{"compound": "NiYGe2", "space_group": "#63", "method": "MS-B86bl", "calculated energy gap [eV]": 0.00}
{"compound": "PtNi3La4O10", "space_group": "#2", "system": "(001) in-plane biaxial strain of -1%", "method": "PBEsol", "calculated energy gap [eV]": 0.00}
{"compound": "Ca2Ir4ZnGe3", "space_group": "P-4m2", "method": "PBEsol", "calculated energy gap [eV]": 0.00}
{"compound": "La6Bi3PSe2", "space_group": "C2/m", "method": "LDA", "calculated energy gap [eV]": 0.00}
{"compound": "Rh2CoCuAl4", "space_group": "R-3m", "method": "r2SCAN", "calculated energy gap [eV]": 0.00}
{"compound": "PbHg4Te5", "space_group": "#166", "method": "HISS", "calculated energy gap [eV]": 0.00}
{"compound": "ScMnH5", "space_group": "C2/c", "method": "PBEsol+DMFT", "calculated energy gap [eV]": 0.00}
{"compound": "MgInCoCl6", "space_group": "P312", "method": "HSE12s", "calculated energy gap [eV]": 1.53}
{"compound": "HgCu2GeS2Te2", "space_group": "#5", "method": "HSE12", "calculated energy gap [eV]": 0.95}
{"compound": "krypton", "space_group": "#194", "system": "under an applied pressure of 1.5 GPa", "method": "r2SCAN+D3(BJ)", "calculated energy gap [eV]": 8.19, "experiment": "Kr (solid) at ambient pressure: band gap = 11.6 eV (direct)"}
{"compound": "C46H26Br6N8O12", "space_group": "#2", "method": "HSE06+D3(BJ)", "calculated energy gap [eV]": 2.25}
{"compound": "cesium hexafluorostannate", "space_group": "#225", "method": "HSE06", "calculated energy gap [eV]": 8.15}